DFT results

Compound  Functional  Remark  Thermochemical threshold at 0 K [eV]
dissociative attachment of a free electron to WSF3 (gas phase, products WF3⁻ and S)  CCSD(T)//ωB97X-D3(BJ)  not checked against measurements; some of this molecule's thresholds have a large triples correction  3.60
I⁻ + CoI⁺ ion-pair channel of gas-phase CoI2 under electron impact  B2GP-PLYP-D3(BJ)//ωB97X-D3(BJ)  not checked against measurements  8.31
dissociative electron attachment to gas-phase GaI producing Ga⁻ and I  B2GP-PLYP-D3(BJ)//ωB97X-D3(BJ)  not checked against measurements; an atom's spin-orbit lowering may be too small  3.34
gas-phase dissociative ionization e⁻ + Mo(NtBu)2(OH) → Mo(NtBu)(OH) + NtBu⁺ (rearranged) + 2 e⁻  ωB97M-V//ωB97X-D3(BJ)  not checked against measurements  10.35
dissociative attachment of a free electron to BFI2 (gas phase, products BI2⁻ and F)  ωB97M-V//ωB97X-D3(BJ)  not checked against measurements  5.05
production of CF3⁻ plus WCl5 by dissociative attachment of a free electron to vapor-phase W(CF3)Cl5  B2GP-PLYP-D3(BJ)//ωB97X-D3(BJ)  not checked against measurements  -0.62
gas-phase dissociative ionization e⁻ + HfMeF → HfMe + F⁺ + 2 e⁻  r²SCAN-D4//ωB97X-D3(BJ)  not checked against measurements; the spin-orbit correction may lower a closed shell slightly too much  24.47
gas-phase dissociative ionization e⁻ + In(NMe2) → In⁺ + NMe2 + 2 e⁻  B2GP-PLYP-D3(BJ)//ωB97X-D3(BJ)  not checked against measurements  8.29